Computed values

tetragonal Al1 As1 Ga2 P2(100) slab (space group #119), 5.9 Å thick layer by PBEsol -> mean nearest-neighbour distance 2.364 Å, slab thickness d between the centres of the outermost atoms 4.487 Å, shortest interatomic contact 2.332 Å
tetragonal N2 Sc1 Y1(110) slab (space group #123), 9.5 Å thick layer by HSE06 -> calculated lowest direct bandgap 1.138 eV
ThWB4 (space group Cmmm), (010) surface, 9.6 Å film by PET-OMat-S (machine-learned potential) -> E_surf 2.0 J/m²
orthorhombic Cd1 Cu1 Ge1(010) slab (space group #46), 12.7 Å thick layer by PBEsol -> E_surf 0.8 J/m²
2H-BaMnO₃(112̄0) slab (space group #194), 11.5 Å thick layer by PBEsol (remark: not the ground state) -> largest local spin magnetic moment μ_spin 2.621 Bohr magnetons
hexagonal Fe1 Li1 N1(112̄0) slab (space group #186), 4.4 Å thick layer by PBEsol (remark: doubtful) -> E_surf 1.9 J/m²
rhombohedral Hg1 S1 Se2 Te2 Zn4 (space group #160) by r²SCAN+SOC (remark: doubtful: it includes the strain energy of another functional's geometry) -> HgZn₄Se₃Te₂–HgZn₄S₃Te₂ mixing energy (R3m endmembers as reference) 3.437 meV per atom
monoclinic S1 Se3 Sn2 (space group #6), neutral interstitial Se, 24-atom supercell, referenced to the pure elements by PET-OMat-S+D3(BJ) (machine-learned potential) -> defect formation energy 1.2 eV
tetragonal Au2 Ge1 Sc2 Sn1 (space group #115) by r2SCAN (remark: doubtful: the gap is so narrow that the bands may be inverted) -> electron effective mass 0.57 m_0
rhombohedral Bi1 Ge1 Sb1 Se4 (space group #160), two-dimensional structure, 1-layer slab by rev-vdW-DF2 (remark: doubtful) -> valence band maximum below the vacuum level 5.9 eV
HfO2, (100) film, about 10 Å thick, with Se for the outermost O by HSE06@PBE -> calculated electronic band gap 1.8 eV
monoclinic Ge2 Pt1 Si2 Ta2 W1 (space group #6) by PET-OMat-S (machine-learned potential) -> Voigt–Reuss–Hill shear modulus 34.35 GPa, Young's modulus E in the Hill approximation 96.00 GPa, maximum phonon frequency at Γ (simulation cell) 400.2 cm-1
monoclinic Cu1 In1 S1 Se1(010) slab (space group #9), 11.9 Å thick layer by PBEsol -> EA 4.5 eV
trigonal As1 Ga2 In1 Sb2(112̄0) slab (space group #156), 8.6 Å thick layer by PET-OMat-S (machine-learned potential) -> E_surf 0.3 J/m²
Co (space group Fm-3m), Zn substituting for Co, 1 in 27 by PBEsol -> DOS within ~0.4 eV of EF 1.095 states/eV per atom, spin polarization near the Fermi level -60.55 %, net spin magnetization integrated over the cell 41.41 Bohr magnetons, largest local spin magnetic moment μ_spin 1.638 Bohr magnetons
orthorhombic Ag2 Ba1 Se4 Sn1(010) slab (space group #23), 3.7 Å thick layer by AM05 -> valence band maximum below the vacuum level 5.5 eV